First-principles data

harmonic transition-state theory on RPBE//rev-vdW-DF2 run on the reaction Al(CH3)2* + RhCl(CO)2* → Al(CH3)2Cl* + Rh(CO)2* on Rh(100) finished: lg(kf/s⁻¹) at 200 °C, site-normalised, unit coverages = 6.7, lg(kf/s⁻¹) at 300 °C, site-normalised, unit coverages = 7.6, lg(kf/s⁻¹) at 400 °C, site-normalised, unit coverages = 8.2, 300 °C reverse rate constant per site at unit coverages, log10(k/s⁻¹) = 5.6